DFT results

| Compound | Space group | Case | Functional | Remark | Result |
|---|---|---|---|---|---|
| a-SiO2 in the dried state (surface concentration of free OH: 1.4/nm²) with Si sites that are strained and exposed | - | SnCl4 adsorbed, 1.45 nm² surface unit cell | HSE06-D3(BJ)//r²SCAN+rVV10 | not checked against measurements; one patch of a glass that a learned potential made; the slab has a lower form | molecular ΔE_ads (negative for binding) -0.97 eV |
| gas-phase reaction InH3 → InH + H2 | - | - | transition-state theory on ωB97M(2)//PBE0-D3(BJ) | not checked against measurements | log10(k∞/s⁻¹) at 200 °C -11.9; log10(k∞/s⁻¹) at 300 °C -7.4; log10(k∞/s⁻¹) at 400 °C -4.2 |
| gaseous Au(PH3)⁻ | - | anion of: (phosphine)gold | ωB97M-V//ωB97X-D3(BJ) | - | multiplicity of the electronic ground state 1 |
| dissociation step *SiHCH3 → *CH3 + *SiH on the (0001) facet of Ru | - | - | rev-vdW-DF2 | not checked against measurements; a bond is so stretched that an adsorbate may be little more than its pieces | reaction energy relative to isolated adsorbed species, without coadsorbate interactions 0.40 eV |
| cluster of 2 Cu atoms on a single layer of 1T-SnS2 | - | minimum-energy configuration found, non-reacted with the surface | r²SCAN+rVV10 | this method missed its lab check; a much lower form may have been missed; the flat form isn't level | binding energy per atom relative to isolated adatoms (positive = bound) -0.18 eV; energy to remove one atom from the cluster as an isolated adatom -0.37 eV; energy per metal atom referenced to the bulk phase of the metal 1.15 eV; E_bind per atom, free-atom reference (positive = stable) 2.99 eV |
| free pair of neutral cesium and tantalum atoms | - | energies in the center-of-mass system, collision at zero impact parameter, lowest state found | scalar-relativistic r²SCAN | not checked against measurements | r_min(E = 300 eV) 1.012 angstrom; r_min(E = 1000 eV) 0.753 angstrom; r_min(E = 3000 eV) 0.555 angstrom |
| an isolated pair of neutral Zr and Au atoms | - | lowest electronic state found, relative to the separate atoms | scalar-relativistic MP2 | not checked against measurements | V(r = 1.3 Å) 62.92 eV; V(r = 1.4 Å) 39.80 eV; V(r = 1.5 Å) 24.77 eV; V(r = 1.6 Å) 15.01 eV; V(r = 1.8 Å) 4.477 eV; V(r = 2 Å) -0.132 eV |
| SiH4 adsorbed on fluorinated MgO(111), with 13.1 bridging F per nm² | - | molecular adsorption, coverage 1.09 nm⁻² | ωB97M-V//r²SCAN+rVV10 | not checked against measurements | adsorption energy (negative if bound) -0.18 eV |
| an extra F atom in amorphous Ti42Si8N50 | - | mean over cells, no tunneling | r²SCAN + harmonic transition-state theory | not checked against measurements; a most stable site has a host atom moved to another place, and a lower one may have been missed; mostly host atoms move at a saddle, so the prefactor is poor; for H in metallic glasses such barriers are mostly above the measured ones; a learned potential made the glass; may be off by several orders of magnitude | log₁₀[D(25 °C)/(m²/s)] -53.1; log₁₀[D(100 °C)/(m²/s)] -43.8; log₁₀[D(400 °C)/(m²/s)] -27.4 |
| Mo(110), with half a layer of O in threefold hollows (2×1) | - | C atom (bonded to 3 H and C) of intact adsorbed HexSH, coverage 0.89 per nm² | RPBE ΔSCF on r²SCAN+rVV10 geometries | its lab check passed, but had no case like this; at best metastable, as a reacted form is lower; the hole is probably overscreened in this small cell | binding energy E_b of the carbon 1s level with respect to the Fermi energy after calibration to one experimental line 284.51 eV |
| perovskite SrTiO3/LaAlO3 (110) superlattice | - | 3 and 1 cation planes in turn, stress-free, space group Pmma | r²SCAN+rVV10 | not checked against measurements | O weight at the valence band maximum (VBM) 0.96; Ti character of the CBM 0.90; O character of the CBM 0.06 |
| InGaZnO4 (indium gallium zinc oxide) | P2/m | Si_Ga-V_Ga associate, Ga and Zn ordered in rows, charge -2, C1 symmetry, local vibrational mode: the highest of 4, mainly a stretch of O-Si | r2SCAN | its lab check passed, but had no case like this | harmonic wavenumber 976 cm-1; harmonic vibrational frequency with silicon-30 substituted for the defect's silicon-28 atom 963 cm-1; harmonic vibrational frequency with ¹⁸O substituted for ¹⁶O at an O site 1.61 Å from the defect Si atom 949 cm-1 |
| product complex of the gas-phase reaction WF6 + Si(OOH)(OSiH3)3 → W(OOSi(OSiH3)3)F5 + HF | - | singlet; second reactant: a molecular model of a hydroperoxide; surface modeled: silica | ωB97M-V//ωB97X-D3(BJ) | not checked against measurements | ΔH(298 K) relative to separated reactants -8.5 kJ mol⁻¹ |
| the asymmetric 38.8° grain boundary (-8 -11 10)/(16 -5 -2) (Σ95) in CsCl-type RuAl | - | - | LAK + Landauer transport | the same calculation in r2SCAN missed its lab check on pure metals' clean boundaries; a form of nearly equal energy has another resistance | specific resistance (resistance × area) 1.63 fΩ m²; mean probability of electron backscattering into the (-8 -11 10) grain for incidence from that grain 69.6 %; mean probability of electron backscattering into the (16 -5 -2) grain for incidence from that grain 67.8 %; G/A (Landauer) 0.4203 ×10¹⁵ S/m² |
| free pair of neutral argon and zinc atoms | - | lowest electronic state found, relative to the separated-atom limit | scalar-relativistic CCSD(T) | not checked against measurements | V(r = 0.2 Å) 10136.3 eV; V(r = 0.25 Å) 6267.2 eV; V(r = 0.3 Å) 4032.6 eV; V(r = 0.35 Å) 2719.6 eV; V(r = 0.4 Å) 1920.3 eV; V(r = 0.45 Å) 1406.9 eV |
| exchange reaction WCl5(g) + AlI3(g) → WCl4I(g) + AlClI2(g) | - | - | ωB97X-D3(BJ) | - | reacting W-Cl bond length in reactant 1 2.30 angstrom; BO_Mayer(W–Cl) of the reacting bond in reactant 1 1.10; Hirshfeld charge of W in the first reactant 0.51 e; separation between the Al and I atoms of the second reactant's reacting bond 2.43 angstrom; Al–I Mayer bond order in the second reactant (reacting bond) 1.29; Hirshfeld partial charge on the Al atom of the second reactant 0.35 e |